Computed values

Compound & Symmetry & Functional & Incompressibility [GPa] \\
\hline
Th$_3$Si$_2$ & P4/mbm, no. 127 & r²SCAN & 92 \\
MgSc$_6$Si$_2$S$_{14}$ & P3, no. 143 & r²SCAN & 70 \\
Cu$_3$HfSe$_4$ & P$\bar{4}$3m, no. 215 & r²SCAN & 33 \\
Bi$_5$Ir$_2$O$_{12}$ & C2/m, no. 12 & r²SCAN & 121 \\
NaScSe$_2$ & R$\bar{3}$m, no. 166 & r²SCAN & 47 \\
Nb$_2$Fe$_3$Si & P6$_3$/mmc, no. 194 & r²SCAN & 179 \\
BaAgTeF & P4/nmm, no. 129 & r2SCAN+rVV10 & 49 \\
BaZn(CO$_3$)$_2$ & R$\bar{3}$, no. 148 & r2SCAN+rVV10 & 83 \\
Pt$_2$CuAl & P4/mmm, no. 123 & r²SCAN & 218 \\
MnFe$_2$Ge$_3$ & Cmmm, no. 65 & r²SCAN & 108 \\
Ca3GeN & Pm-3m & r²SCAN & 61 \\
LaMg$_2$Pd & Cmcm, no. 63 & r²SCAN & 56 \\